Calculated properties

With PBE0-D3(BJ) on r2SCAN+rVV10 geometries, we obtain for the reaction As-As + H2 → As-H + H-As of one molecule with one As-As bond in As$_2$Se$_3$ with an amorphous structure (at one 2.54 Å bond picked for a low product, with the attacked As bonded to 2 Se and 1 As, and the leaving As to 2 Se and 1 As at angles of 84° and 114° to the bond) (remark: not checked against measurements; a learned potential made the glass) an energy of the molecular precursor state relative to the gas-phase molecule plus the empty glass of 0.00 eV.
With r2SCAN on r2SCAN+rVV10 geometries, we obtain for the reaction Zn-O + H2 → Zn-H + H-O of one molecule with one Zn-O bond in Zn$_2$SiO$_4$ with an amorphous structure (at one 3.4 Å bond chosen for a low-lying TS, where the attacked Zn has 3 O neighbors and the leaving O has 1 Si and 1 Zn, at 107° and 120° to the bond) (remark: not checked against measurements; a learned potential made the glass; other bonds change too; the search is unsure in glasses with a metal; counted from a lower form of the glass) an energy of the molecular precursor state relative to the gas-phase molecule plus the empty glass of 0.02 eV.
With rev-vdW-DF2 on r2SCAN+rVV10 geometries, we obtain for the reaction Zn-O + H2 → Zn-H + H-O of one molecule with one Zn-O bond in amorphous InGaZnO4 (at one 2.06 Å bond picked as typical, with the attacked Zn bonded to 5 O, and the leaving O to 2 Zn and 2 In at angles of 84°, 115° and 138° to the bond) (remark: not checked against measurements; a learned potential made the glass; the search is unsure in glasses with a metal) an energy of the molecular precursor state relative to the gas-phase molecule plus the empty glass of 0.63 eV.
With r2SCAN on r2SCAN+rVV10 geometries, we obtain for the reaction S-S + CH3OH → S-OCH3 + H-S of one molecule with one S-S bond in amorphous GeS2 (at one 2.06 Å bond picked as typical, with the attacked S bonded to 1 S and 1 Ge, and the leaving S to 2 S at an angle of 107° to the bond) (remark: not checked against measurements; a learned potential made the glass) an energy of the molecular precursor state relative to the gas-phase molecule plus the empty glass of -0.19 eV.
Calculations on the reaction Ge-Se + NH3 → Ge-NH2 + H-Se of one molecule with one Ge-Se bond in GeSe with an amorphous structure (attack at the Ge of one GeSe4 unit, 2.4 Å bond taken as typical, leaving Se shared by 2 Ge with a bridging angle of 98°) with rev-vdW-DF2 on r2SCAN+rVV10 geometries (remark: not checked against measurements; a learned potential made the glass; other bonds change too) yield an energy of the molecular precursor state relative to the gas-phase molecule plus the empty glass of 0.35 eV.
With PBE0-D3(BJ) on r2SCAN+rVV10 geometries, we obtain for the reaction B-O + CH3OH → B-OCH3 + H-O of one molecule with one B-O bond in borophosphosilicate glass with a 3:2:14 molar ratio of boron to phosphorus to silicon (model composition Si$_{28}$B$_6$P$_4$O$_{75}$) (one typical site, d(B–O) = 1.35 Å, ∠B–O–Si = 149°, attacked B coordination 3 O, leaving O coordination 1 B + 1 Si) (remark: not checked against measurements; the glass is a bond-switching model; the energy may include a settling of the glass) an energy of the molecular precursor state relative to the gas-phase molecule plus the empty glass of 0.00 eV.
With rev-vdW-DF2 on r2SCAN+rVV10 geometries, we obtain for the reaction Mg-O + NH3 → Mg-NH2 + H-O of one molecule with one Mg-O bond in CaMgSi$_2$O$_6$ with an amorphous structure (at one 2.19 Å bond picked as typical, with the attacked Mg bonded to 6 O, and the leaving O to 1 Si, 2 Mg and 1 Ca at angles of 93°, 113° and 138° to the bond) (remark: not checked against measurements; a learned potential made the glass; other bonds change too; the search is unsure in glasses with a metal) an energy of the molecular precursor state relative to the gas-phase molecule plus the empty glass of -0.04 eV.
Calculations on the reaction Al-N + H2 → Al-H + H-N of one molecule with one Al-N bond in amorphous Al3O3N (at one 1.85 Å bond picked as typical, with the attacked Al bonded to 2 O and 2 N, and the leaving N to 4 Al at angles of 85°, 107° and 125° to the bond) with r2SCAN on r2SCAN+rVV10 geometries (remark: not checked against measurements; a learned potential made the glass; the search is unsure in glasses with a metal) yield an energy of the molecular precursor state relative to the gas-phase molecule plus the empty glass of 1.62 eV.
Calculations on the reaction Si-C + H2S → Si-SH + H-C of one molecule with one Si-C bond in hydrogenated amorphous SiC with 42 atomic percent hydrogen (simulated as Si$_{40}$C$_{44}$H$_{60}$) (attack at Si in 4-fold C coordination, breaking a typical 1.9 Å bond to C, which has 2 H and 2 Si nearest neighbors and bond angles of 106°, 108° and 109° with that bond) with r2SCAN on r2SCAN+rVV10 geometries (remark: not checked against measurements; the glass is a bond-switching model) yield an energy of the molecular precursor state relative to the gas-phase molecule plus the empty glass of 0.84 eV.
With r2SCAN+rVV10, we obtain for the reaction Ta-N + H2 → Ta-H + H-N of one molecule with one Ta-N bond in Ta$_3$N$_5$ with an amorphous structure (single 2.2 Å bond chosen for low E$_{TS}$, 6 N around the attacked Ta and 4 Ta around the leaving N, whose other bonds make 96°, 98° and 160° with this one) (remark: not checked against measurements; a learned potential made the glass; the search is unsure in glasses with a metal) an energy of the molecular precursor state relative to the gas-phase molecule plus the empty glass of 0.47 eV.
Calculations on the reaction Si-H + CH3OH → Si-OCH3 + H2 of one molecule with one Si-H bond in hydrogenated amorphous silicon (a-Si:H) containing 10% hydrogen (H$_{12}$Si$_{108}$ supercell) (one 1.49-Å bond chosen because its product lies low, the Si under attack bonded to 1 H and 3 Si, the departing H to 1 Si) with PBE0-D3(BJ) on r2SCAN+rVV10 geometries (remark: not checked against measurements; a learned potential made the glass; some cells of the glass have a lower form) yield an energy of the molecular precursor state relative to the gas-phase molecule plus the empty glass of -0.23 eV.
Calculations on the reaction Hf-O + H2S → Hf-SH + H-O of one molecule with one Hf-O bond in HfSiO$_4$ with an amorphous structure (one representative bond, d(Hf–O) = 2.02 Å, forming ∠Hf–O–Hf = 113° and 147°, attacked Hf bound to 6 O, leaving O to 3 Hf) with r2SCAN on r2SCAN+rVV10 geometries (remark: not checked against measurements; a learned potential made the glass; other bonds change too; the search is unsure in glasses with a metal; includes a lasting rearrangement of the glass) yield an energy of the molecular precursor state relative to the gas-phase molecule plus the empty glass of 0.94 eV.
With r2SCAN on r2SCAN+rVV10 geometries, we obtain for the reaction Ge-O + HBr → Ge-Br + H-O of one molecule with one Ge-O bond in amorphous GeO2 (at one 1.76 Å bond picked as typical, with the attacked Ge bonded to 4 O, and the leaving O to 2 Ge at an angle of 116° to the bond) (remark: not checked against measurements; a learned potential made the glass) an energy of the molecular precursor state relative to the gas-phase molecule plus the empty glass of 0.30 eV.
Calculations on the reaction B-C + CH3OH → B-OCH3 + H-C of one molecule with one B-C bond in SiBCN (amorphous, 8 at% H, model formula Si$_{28}$B$_{24}$N$_{54}$C$_8$H$_{10}$) (for one 1.65 Å bond between the attacked B (bound to 2 N, 1 C) and the leaving C (bound to 3 B, 1 Si, at 103°, 113° and 117° to the bond), selected for a low-energy transition state) with rev-vdW-DF2 on r2SCAN+rVV10 geometries (remark: not checked against measurements; the glass is a bond-switching model; this glass's gap and easiest reactions may be those of defects) yield an energy of the molecular precursor state relative to the gas-phase molecule plus the empty glass of -0.72 eV.